Calculated properties

compound, case, theory, remark, harmonic free energy of adsorption at 10 Pa (200 °C) [eV], harmonic free energy of adsorption at 10 Pa (300 °C) [eV], harmonic free energy of adsorption at 10 Pa (400 °C) [eV]
SiH4* on Si/Ti-terminated Ti5Si3(0001), -, optB88-vdW//rev-vdW-DF2, the same calculation in rev-vdW-DF2 missed its lab check on binding energies; the program warned about an electronic state, -1.09, -0.85, -0.60
BH2Br on the (321) surface of molybdenum, -, optB88-vdW//rev-vdW-DF2, "the same calculation in rev-vdW-DF2 missed its lab check on binding energies; some starts fell apart, so it may be short-lived", -1.54, -1.28, -1.02
"O2 on the silicon-terminated IrSi(011) surface, Miller index referred to axes b < a < c", -, r2SCAN+rVV10//rev-vdW-DF2, "the same calculation in rev-vdW-DF2 missed its lab check on binding energies; some starts fell apart, so it may be short-lived", -0.96, -0.71, -0.47
F* on Ru(0001), -, rev-vdW-DF2, this method missed its lab check on binding energies, -3.29, -3.09, -2.89
AlH3 on the (111) surface of rhodium, -, optB88-vdW//rev-vdW-DF2, the same calculation in rev-vdW-DF2 missed its lab check on binding energies, -2.41, -2.18, -1.95
PH3 on the (111) surface of copper, -, rev-vdW-DF2, this method missed its lab check on binding energies, 0.31, 0.52, 0.73
chd adsorbed on Si-terminated C54-TiSi2(111), "chd: 1,3-cyclohexadiene", optB88-vdW//rev-vdW-DF2, the same calculation in rev-vdW-DF2 missed its lab check on binding energies, 0.54, 0.82, 1.11
AlF3 on the (110) surface of tungsten, -, RPBE//rev-vdW-DF2, the same calculation in rev-vdW-DF2 missed its lab check on binding energies, -0.06, 0.19, 0.44
CH3CHCHC(CH3)O* on Al/Ir-terminated IrAl(110), -, r2SCAN+rVV10//rev-vdW-DF2, the same calculation in rev-vdW-DF2 missed its lab check on binding energies, -0.64, -0.33, -0.02
SiBr3Cl* on Si-terminated t-MoSi2(112), -, rev-vdW-DF2, this method missed its lab check on binding energies, 0.78, 1.04, 1.29
SiCl3OC(CH3)(CHC(CH3)(O)) adsorbed on Co/Si-terminated CoSi2(110), -, r2SCAN+rVV10//rev-vdW-DF2, "the same calculation in rev-vdW-DF2 missed its lab check on binding energies; a lower, chelated state may have been missed", -0.65, -0.33, -0.01
CH3CN adsorbed on Co/Si-terminated CoSi(100), -, RPBE//rev-vdW-DF2, the same calculation in rev-vdW-DF2 missed its lab check on binding energies, 0.64, 0.89, 1.13
adsorbed Al(CH3)ClI on Al-terminated θ-CuAl2(001), -, r2SCAN+rVV10//rev-vdW-DF2, the same calculation in rev-vdW-DF2 missed its lab check on binding energies, -0.43, -0.16, 0.11
Al(N(CH3)2)2(iPr-amd) adsorbed on Al/Co-terminated CoAl(110), "iPr-amd: N,N'-diisopropylacetamidinate", r2SCAN+rVV10//rev-vdW-DF2, the same calculation in rev-vdW-DF2 missed its lab check on binding energies; the slab's lower magnetic state isn't used, -0.24, 0.13, 0.50
CH3OH adsorbed on Al-terminated Al3Ta(110), -, optB88-vdW//rev-vdW-DF2, the same calculation in rev-vdW-DF2 missed its lab check on binding energies, 0.43, 0.66, 0.89
IrCp(CO)2 adsorbed on Ir(211), -, r2SCAN+rVV10//rev-vdW-DF2, "the same calculation in rev-vdW-DF2 missed its lab check on binding energies; a pose with a barely broken bond is lower; some starts fell apart, so it may be short-lived", -4.06, -3.75, -3.44
Ni(CO)4* on Al/Ni-terminated NiAl(110), -, rev-vdW-DF2, this method missed its lab check on binding energies, 0.74, 1.00, 1.26
AlH(CH3)F adsorbed on Al/Rh-terminated RhAl(110), -, rev-vdW-DF2, this method missed its lab check on binding energies, -1.38, -1.11, -0.85
AlBr3 adsorbed on Al-terminated Al3Ti(110), -, RPBE//rev-vdW-DF2, the same calculation in rev-vdW-DF2 missed its lab check on binding energies, 0.02, 0.28, 0.53
"SiH3CH3 on the silicon-terminated PtSi(011) surface, Miller index referred to axes b < a < c", -, optB88-vdW//rev-vdW-DF2, the same calculation in rev-vdW-DF2 missed its lab check on binding energies, 0.66, 0.87, 1.07
MoF5 adsorbed on the (110) facet of Mo3Si with Si as the terminating layer, -, RPBE//rev-vdW-DF2, "the same calculation in rev-vdW-DF2 missed its lab check on binding energies; some starts fell apart, so it may be short-lived", 0.05, 0.36, 0.66